First-principles data

Y2PdPb (space group P21/m) by DFT-r2SCAN → mean distance from Pd to its 9 nearest neighbours 3.077 Å
tetragonal SnGeSe4 (space group I-4, tetragonal), 1 + 1 superlattice by G0W0+BSE → median energy of the optical transitions 5.074 eV
cubic LiPd2 (space group Fd-3m, cubic) by MS0 → formation energy -0.3 eV/atom
tetragonal Sc2Ti2GaGe (space group P4mm, tetragonal), 1 + 1 superlattice by PBEsol+DMFT → largest lasting moment of a d shell in the paramagnet 0.357 μB, largest instantaneous moment of a d shell 1.674 μB, mass enhancement of the quasiparticles 1.264
NiPtCu6 (space group P4/nmm), 2 + 2 superlattice by BLYP → density of states within about 0.4 eV of the Fermi level 0.386 states/eV per atom
cubic Mo6RhGa (space group Pm-3, cubic) by DFT-r2SCAN → volume 15 Å³/atom
tetragonal SrCaPt4Sb4 (space group P4/nmm, tetragonal), 2 + 2 superlattice by DFT-PBEsol → volume 23 Å³/atom
monoclinic BaSrNi2Sn2 (space group Cm, monoclinic), 1 + 1 superlattice by OFR2 → density of states within about 0.4 eV of the Fermi level 0.580 states/eV per atom